First-principles data

DD-r2SCAN gives F incorporated on the O sublattice next to an O vacancy defect (F_O–v_O) in m-HfO2 (at O sites with 4 Hf neighbors (average 2.20 Å) and 3 Hf neighbors (average 2.08 Å), spin moment 1 μB in the +2 charge state and 0 μB in the +1 charge state, with the +2 charge state in a metastable structure) (remark: the pair isn't bound at some charges; the host also self-traps holes; such values missed their lab check) a PL band width W(0 K) for hole capture by the +1 state of 0.49 eV. HSE06 on r2SCAN geometries gives an O atom (bonded to 2 In and 1 Ga; 2.26 Å from the defect) at interstitial H (charge -1; as a hydroxyl; nearest metals Ga at 2.4 Å, In at 2.6 Å, Ga at 2.9 Å, Ga at 3.0 Å and Ga at 3.1 Å) in amorphous indium-gallium oxide (1:1 In:Ga) (remark: such values missed their lab check; a learned potential made the glass; metals trap two of the electrons, and in HSE06 such forms are almost never as stable as charge +1; includes a lasting rearrangement of the glass) a ¹⁷O quadrupolar coupling constant C_Q of 4.77 MHz.